Within DFT (PBEsol), N at the Σ5 (310)[001] symmetric tilt grain boundary in fcc Au (one solute atom per 0.54 nm²) (remark: only its sign in r2SCAN was checked against measurements) is found to have a Rice-Wang change in the work of separation per solute atom (negative if embrittling) (solute at its most stable site on either fracture surface) of -0.83 eV.
Cu substituting for Ni at the coincidence interface of Si-terminated NiSi2(111) with N-terminated TiN(111) (one solute atom per 0.88 nm², matched at 7:12 surface cells, rotated by 10.9°, TiN strained by -2.8% and -2.8%) was studied in RPBE (remark: the same calculation in r2SCAN missed its lab check; an idealized interface, with no sites tried inside the TiN; the conductor would break within itself first; the fracture surfaces are metastable), where its Rice-Wang change in the work of separation per solute atom (negative if embrittling) (solute on the NiSi2 fracture surface) equals -0.50 eV.
Within DFT (PBEsol), Ti at the coincidence interface of Rh(111) with Ti(0001) (areal solute density 1/1.00 nm⁻², commensurate 16:13 surface cells, θ = 13.9°, ε(Ti) = 1.6%, 1.6%) (remark: the same calculation in r2SCAN missed its lab check; an idealized interface, with no sites tried inside the Ti; the conductor would break within itself first) is found to have a Rice-Wang change in the work of separation per solute atom (negative if embrittling) (solute on the Ti fracture surface) of 3.15 eV.
Si substituting for Al at the coincidence interface of Al-terminated θ-CuAl2(001) with Ti(0001) (areal solute density 1/1.08 nm⁻², commensurate 3:15 surface cells, θ = 15°, ε(Ti) = 0.1%, -3.6%) was studied in DFT (r2SCAN) (remark: this method missed its lab check; an idealized interface, with no sites tried inside the Ti; the partner has distorted; may depend strongly on the coverage; the host has moments that may be an artifact; the interface was relaxed in a higher electronic state; the fracture surfaces are metastable; the conductor would break within itself first), where its Rice-Wang change in the work of separation per solute atom (negative if embrittling) (solute on the Ti fracture surface) equals 0.07 eV and its change in the work of separation per area (solute on the Ti fracture surface) equals 0.01 J/m².
Within RPBE, Pd replacing Cu at the (211) twin in θ CuAl2 (areal solute density 1/0.74 nm⁻²) (remark: not checked against measurements) is found to have a Rice-Wang change in the work of separation per solute atom (negative if embrittling) (solute at its most stable site on either fracture surface) of -0.01 eV.
interstitial O at the Σ3 (111)[1-10] symmetric tilt grain boundary in CsCl-type RuAl (one solute atom per 0.62 nm²) was studied in RPBE (remark: not checked against measurements; the fracture surfaces are metastable; the host has moments that may be an artifact), where its Rice-Wang change in the work of separation per solute atom (negative if embrittling) (solute at its most stable site on either fracture surface) equals -1.92 eV.
In at the Σ27 (115) symmetric tilt grain boundary (tilt axis [1-10]) in fcc Cu (areal solute density 1/1.00 nm⁻²) was studied in DFT (PBEsol) (remark: only its sign in r2SCAN was checked against measurements), where its Rice-Wang change in the work of separation per solute atom (negative if embrittling) (solute at its most stable site on either fracture surface) equals -0.70 eV.
Hf solute atom at a CSL interface of Mo(110) and Ru(0001) (areal solute density 1/1.05 nm⁻², commensurate 15:16 surface cells, θ = 24.7°, ε(Ru) = 3%, 0.9%) was studied in DFT (r2SCAN) (remark: this method missed its lab check; an idealized interface, with no sites tried inside the Ru), where its Rice-Wang change in the work of separation per solute atom (negative if embrittling) (solute on the Mo fracture surface) equals -0.30 eV and its change in the work of separation per area (solute on the Mo fracture surface) equals -0.05 J/m².
Within DFT (r2SCAN), Cl solute atom at a CSL interface of Cu(111) and Mo(110) (areal solute density 1/1.11 nm⁻², commensurate 10:8 surface cells, θ = 5.3°, ε(Mo) = 0.3%, -1.7%) (remark: this method missed its lab check; an idealized interface, with no sites tried inside the Mo; the conductor would break within itself first) is found to have a Rice-Wang change in the work of separation per solute atom (negative if embrittling) (solute on the Mo fracture surface) of -4.24 eV and a change in the work of separation per area (solute on the Mo fracture surface) of -0.61 J/m².
Ir at the Cu(111)/bcc Ta(110) coincidence interface (areal solute density 1/0.78 nm⁻², commensurate 14:10 surface cells, θ = 10.2°, ε(Ta) = 3.1%, -2.7%) was studied in DFT (PBEsol) (remark: the same calculation in r2SCAN missed its lab check; an idealized interface, with no sites tried inside the Ta; the conductor would break within itself first), where its Rice-Wang change in the work of separation per solute atom (negative if embrittling) (solute on the Cu fracture surface) equals 1.33 eV.
Mn substituting for Sc at the coincidence interface of Al3Sc(111) with N-terminated TiN(111) (one solute atom per 0.87 nm², matched at 1:4 surface cells, rotated by 0°, TiN strained by -3.4% and -3.4%) was studied in DFT (r2SCAN) (remark: this method missed its lab check; an idealized interface, with no sites tried inside the TiN; the conductor would break within itself first), where its Rice-Wang change in the work of separation per solute atom (negative if embrittling) (solute on the Al3Sc fracture surface) equals -0.27 eV and its change in the work of separation per area (solute on the Al3Sc fracture surface) equals -0.05 J/m².
Within DFT (r2SCAN), an interstitial boron atom at the commensurate interface between tetragonal MoSi2(110) and the N-terminated (0001) surface of WC-type TaN (1 solute per 0.71 nm², 4:9 surface unit cell match, twist angle 0.1°, TaN strain 2.8% and 2.5%) (remark: this method missed its lab check; an idealized interface, with no sites tried inside the TaN; the host has moments that may be an artifact; the fracture surfaces are metastable) is found to have a Rice-Wang change in the work of separation per solute atom (negative if embrittling) (solute on the TaN fracture surface) of -0.47 eV and a change in the work of separation per area (solute on the TaN fracture surface) of -0.11 J/m².
Within DFT (PBEsol), Mg substituting for Si at the tetragonal WSi2(110)/Ti-terminated TiN(111) coincidence interface (1 solute per 0.71 nm², 4:9 surface unit cell match, twist angle 0.2°, TiN strain 1.2% and 0.4%) (remark: the same calculation in r2SCAN missed its lab check; an idealized interface, with no sites tried inside the TiN; the conductor would break within itself first) is found to have a Rice-Wang change in the work of separation per solute atom (negative if embrittling) (solute on the WSi2 fracture surface) of -1.03 eV.
Zn impurity at the Σ7 (321)[-111] symmetric tilt grain boundary of face-centered cubic Ir (areal solute density 1/0.83 nm⁻²) was studied in RPBE (remark: only its sign in r2SCAN was checked against measurements), where its Rice-Wang change in the work of separation per solute atom (negative if embrittling) (solute at its most stable site on either fracture surface) equals -1.32 eV.
Within RPBE, Cu at the coherent interface of Ir(111) with Ru(0001) (one solute atom per 0.77 nm², matched at 1:1 surface cells, rotated by 0°, Ru strained by 0.5% and 0.5%) (remark: the same calculation in r2SCAN missed its lab check; an idealized interface, with no sites tried inside the Ru; the conductor would break within itself first) is found to have a Rice-Wang change in the work of separation per solute atom (negative if embrittling) (solute on the Ru fracture surface) of -0.15 eV.
Within DFT (PBEsol), Co substituting for Al at the coincidence interface of Al-terminated θ-CuAl2(001) with N-terminated WC-type TaN(0001) (one solute atom per 1.08 nm², matched at 3:15 surface cells, rotated by 15°, TaN strained by 0.1% and -3.7%) (remark: the same calculation in r2SCAN missed its lab check; an idealized interface, with no sites tried inside the TaN; may depend strongly on the coverage; the conductor would break within itself first; the fracture surfaces are metastable) is found to have a Rice-Wang change in the work of separation per solute atom (negative if embrittling) (solute on the CuAl2 fracture surface) of -0.62 eV.